Computed values

formula  symmetry  case  functional  remark  result
Zn2SiO4  I-42d  Zr substituting for Zn, 1 in 8  HSE12s  -  theoretical gap between the highest occupied and lowest unoccupied levels 2.759 eV
Ba2HgSbBi  Cmc21  Se substituting for Sb, 1 in 6  SCAN+rVV10  -  theoretical gap between the highest occupied and lowest unoccupied levels 0.000 eV
tetragonal MgC2  P42/mnm, no. 136  selenium substituting for carbon, 1-in-32 replacement  DD-r2SCANH  -  theoretical gap between the highest occupied and lowest unoccupied levels 2.320 eV; total magnetic moment per cell 2 Bohr magnetons; maximum local spin moment 0.791 Bohr magnetons
orthorhombic Hg3CdSeTe3  Amm2, no. 38  -  MS1  -  theoretical gap between the highest occupied and lowest unoccupied levels 0.000 eV
wurtzite AlN  P63mc  V substituting for Al, 1 in 36  DD-RSH-CAM  -  theoretical gap between the highest occupied and lowest unoccupied levels 6.011 eV; total magnetic moment per cell 2 Bohr magnetons; maximum local spin moment 1.886 Bohr magnetons
tetragonal Cs2GeClBr5  I4mm, no. 107  silicon substituting for germanium, 1-in-4 replacement  RS-DDH  -  theoretical gap between the highest occupied and lowest unoccupied levels 3.073 eV
Ca8AuBi5  I-4  neutral Bi-on-Ca antisite (site 2 of 2), 28-atom cell  DFT (PBEsol)  -  theoretical gap between the highest occupied and lowest unoccupied levels 0.000 eV
orthorhombic GaIn2As2Sb  Pmm2, no. 25  -  vdW-DF2  -  theoretical gap between the highest occupied and lowest unoccupied levels 0.000 eV
o-HfO2  Pca21, no. 29  tungsten substituting for hafnium, 1-in-8 replacement  HSE06 hybrid DFT  -  theoretical gap between the highest occupied and lowest unoccupied levels 2.776 eV; total magnetic moment per cell 2 Bohr magnetons; maximum local spin moment 1.568 Bohr magnetons
monoclinic NbTa7N8  C2, no. 5  oxygen substituting for nitrogen (site 4 of 4), 1-in-24 replacement  HSE06 hybrid DFT  -  theoretical gap between the highest occupied and lowest unoccupied levels 0.000 eV
CuCrGeS4  C2/m  neutral Ge-on-S antisite (next to 1 Cr, 1 Cu and 2 Ge), 28-atom cell  DFT-LDA  doubtful: the moment doesn't fit the electron count, so bands are partly filled on this k-mesh  theoretical gap between the highest occupied and lowest unoccupied levels 0.000 eV
tetragonal GaPSe4  P-42c, no. 112  chlorine substituting for selenium, 1-in-32 replacement  rVV10  -  theoretical gap between the highest occupied and lowest unoccupied levels 0.262 eV
rhombohedral Zn3Cd2Se5  R3m, no. 160  bismuth substituting for cadmium (site 2 of 2), 1-in-6 replacement  HSE06 hybrid DFT  -  theoretical gap between the highest occupied and lowest unoccupied levels 0.000 eV
triclinic HgCuF5  P-1, no. 2  aluminum substituting for mercury, 1-in-4 replacement  HSE06 hybrid DFT  -  theoretical gap between the highest occupied and lowest unoccupied levels 0.997 eV; total magnetic moment per cell 1 Bohr magnetons; maximum local spin moment 1.224 Bohr magnetons
trigonal GaInSeTe  P3m1, no. 156  neutral gallium on the indium site (site 3 of 3), calculated in a cell of 36 atoms  rVV10  -  theoretical gap between the highest occupied and lowest unoccupied levels 0.075 eV
stannite-type SnCdCu2Se4  -  -  HSE06 hybrid DFT  -  theoretical gap between the highest occupied and lowest unoccupied levels 0.608 eV
Ge11Si5  Cm  Sb substituting for Ge (site 8 of 11), 1 in 33  HSE06 hybrid DFT  -  theoretical gap between the highest occupied and lowest unoccupied levels 0.000 eV
Mg8SiSn3  Pm-3m  Bi substituting for Sn, 1 in 6  HSE06 hybrid DFT  -  theoretical gap between the highest occupied and lowest unoccupied levels 0.000 eV
tetragonal InSbTe2  P4/mmm, no. 123  lead substituting for antimony, 1-in-8 replacement  HSE06 hybrid DFT  -  theoretical gap between the highest occupied and lowest unoccupied levels 0.000 eV
tetragonal KRb2TeH  P4/mmm, no. 123  arsenic substituting for tellurium, 1-in-8 replacement  HISS  -  theoretical gap between the highest occupied and lowest unoccupied levels 1.565 eV; total magnetic moment per cell 1 Bohr magnetons; maximum local spin moment 0.787 Bohr magnetons
triclinic V2NiF12  P-1, no. 2  neutral fluorine-site vacancy (site 3 of 6), calculated in a cell of 45 atoms  HSE06 hybrid DFT  -  theoretical gap between the highest occupied and lowest unoccupied levels 2.197 eV; total magnetic moment per cell 7 Bohr magnetons; maximum local spin moment 1.794 Bohr magnetons
monoclinic Sn4SeTe3  P2/c, no. 13  neutral tellurium-site vacancy (site 3 of 3), calculated in a cell of 32 atoms  vdW-DF-cx  -  theoretical gap between the highest occupied and lowest unoccupied levels 0.000 eV
monoclinic SnGe2STe2  Pm, no. 6  lithium substituting for tin (next to 3 S and 3 Te), 1-in-4 replacement  DFT (PBEsol)  -  theoretical gap between the highest occupied and lowest unoccupied levels 0.000 eV
CsC  Pnma  B substituting for C (6-fold site), 1 in 16  r2SCAN meta-GGA  -  theoretical gap between the highest occupied and lowest unoccupied levels 1.366 eV
monoclinic In4P2AsSb  Pm, no. 6  neutral phosphorus-site vacancy (site 4 of 4), calculated in a cell of 32 atoms  HSE06 hybrid DFT  -  theoretical gap between the highest occupied and lowest unoccupied levels 0.000 eV
wolframite-type MoMgO4  -  gallium substituting for molybdenum, 1-in-4 replacement  HSE06 hybrid DFT  doubtful: the k-mesh, or the interpolation on it, may be too coarse  theoretical gap between the highest occupied and lowest unoccupied levels 0.223 eV
Zr2Se3Te  -  2D slab  DFT (PBEsol)  -  theoretical gap between the highest occupied and lowest unoccupied levels 0.000 eV
monoclinic GaIn2As3  Pm, no. 6  tin substituting for arsenic (site 3 of 6), 1-in-12 replacement  HSE06 hybrid DFT  -  theoretical gap between the highest occupied and lowest unoccupied levels 0.000 eV
trirutile-type Ta2NiO6  -  rhenium substituting for nickel, 1-in-4 replacement  B3LYP  -  theoretical gap between the highest occupied and lowest unoccupied levels 0.000 eV; total magnetic moment per cell 7 Bohr magnetons; maximum local spin moment 1.730 Bohr magnetons
tetragonal Cu2MgGeTe4  I-42m, no. 121  -  HSE06 hybrid DFT  -  theoretical gap between the highest occupied and lowest unoccupied levels 1.012 eV
In3P2Sb  Cm  Pb substituting for In (site 6 of 6), 1 in 18  DFT (PBEsol)  -  theoretical gap between the highest occupied and lowest unoccupied levels 0.000 eV
cubic Ti2ZrH4  Fd-3m, no. 227  hafnium substituting for titanium, 1-in-16 replacement  vdW-DF3-opt1  doubtful: the k-points may have missed a band edge, or a crossing of bands  theoretical gap between the highest occupied and lowest unoccupied levels 0.025 eV